[r²SCAN ΔSCF] underdense amorphous InGaZnO₄ of density 5.24 g/cm³, In atom (with a share of the trapped electrons; neighbours O at 2.16, 2.18 and 2.19 Å; nearest metal Ga at 3.07 Å; 2.86 Å from the defect) at interstitial H (charge -1; as a hydroxyl; nearest metals Zn at 2.4 Å, In at 2.7 Å, Zn at 2.8 Å, In at 2.9 Å and In at 2.9 Å) (remark: not checked against measurements; a learned potential made the glass; it may ionize in a larger cell; metals trap two of the electrons, and in HSE06 such forms are almost never as stable as charge +1; without the cell's charged background, about 0.2 eV higher per unit of positive charge): ΔEB(In 3d) with respect to the pristine-film In average = -1.24 eV